crystal  case  functional  remark  result
bare (10-10) face of AlN  As atom (bonded to 3 H, and to Al of the surface) of intact adsorbed AsH3, coverage 1.08 × 10¹⁴ cm⁻²  r2SCAN on r2SCAN+rVV10 geometries  at best metastable, as a reacted form is lower  Bader charge of As (ground state) 0.57 e; Bader charge of As (with the core hole, counting its charge) 0.37 e; adsorbate's gain of Bader electrons with the core hole (which overstates the charge transfer) 0.26
bare (110) face of InAs  surface As atom (bonded to H and 3 In; 0.3 Å below the adsorbate-free surface's top heavy atom) beside the adsorbed product of the step N2H4 → NHNH2* + H* (N2H4 dissociates at a bond to H), coverage 0.64 × 10¹⁴ cm⁻²  r2SCAN on r2SCAN+rVV10 geometries  the product may have lower forms  Bader charge of As (ground state) -0.34 e; Bader charge of As (with the core hole, counting its charge) -0.39 e